Simulation summary

Within LDA, In3Zn2Ga10P15 [P1] (well-separated dopants) (remark: doubtful: it includes the strain energy of another functional's geometry) is found to have a pair interaction energy E_int (negative values indicate attraction) of 0.042 eV. Hf15B3C2N10 [Cm] (well-separated dopants) was studied in SG4 (remark: doubtful: it includes the strain energy of another functional's geometry), where its pair interaction energy E_int (negative values indicate attraction) equals 0.006 eV. Within SevenNet-l3i5 (machine-learned potential), In2Ga13Al9N15P9 [P31m] (close pair) (remark: doubtful: the cells may differ in a second way, such as a distortion that only some of them made, so their differences needn't come from the stated change) is found to have a pair interaction energy E_int (negative values indicate attraction) of -0.161 eV. Within PBEsol, La6Pd9Au3Si2Sb10 [P2] (well-separated dopants) (remark: doubtful: the reference from which the result counts may be unsound) is found to have a pair interaction energy E_int (negative values indicate attraction) of -0.224 eV.